Computed values

fluorinated m-HfO2(-111) at a coverage of 18.3 F atoms nm⁻², O atom (bonded to C; one of 5 alike) of intact adsorbed Mo(CO)6, θ = 0.76 nm⁻² / r2SCAN ΔSCF on r2SCAN+rVV10 geometries (remark: its lab check passed, but had no case like this; the surface is metastable, as it has a lower form; a bond of the surface opens) / EB(O 1s) (adsorbate-free surface E_vac = 0, calibrated to one experimental line) 539.67 eV / O 1s BE shift from the substrate signal 1.84 eV / initial-state part of BE(O 1s) − BE(substrate O 1s) 1.07 eV / final-state component of the O 1s CLS (referenced to the substrate line) 0.77 eV
SiO2(101) (α-cristobalite, single SiOH: 4.9 nm⁻²), surface O atom (bonded to H, and to Ge of the adsorbate; accepting an H bond from O, donating an H bond to O; 1.4 Å above the adsorbate-free surface's top heavy atom) beside reacted GeF4 (split into F3GeHO (with OH from the slab, with no bond to the surface) and F (on Si)), θ = 0.61 nm⁻² / PBEsol ΔSCF on r2SCAN+rVV10 geometries (remark: its lab check passed, but had no case like this; other products may be lower) / EB(O 1s) (adsorbate-free surface E_vac = 0, calibrated to one experimental line) 538.73 eV / O 1s BE shift from the substrate signal 0.79 eV
non-crystalline Al2O3 carrying 7.2 OH per nm² of surface, surface O atom (bonded to 2 Al, and to Ti of the adsorbate; accepting an H bond from O; 2.4 Å below the adsorbate-free surface's top heavy atom) beside intact adsorbed TiCl4, θ = 0.90 nm⁻² / HSE06 ΔSCF on r2SCAN+rVV10 geometries (remark: its lab check passed, but had no case like this; one small patch, and a learned potential made the glass; the surface is metastable, as it has a lower form) / EB(O 1s) (adsorbate-free surface E_vac = 0, calibrated to one experimental line) 536.05 eV / O 1s BE shift from the substrate signal 0.06 eV